DFT results

## C₂CrN₄Ni (Pnnm)
r2SCAN+rVV10 results
formation energy: -0.14 eV/atom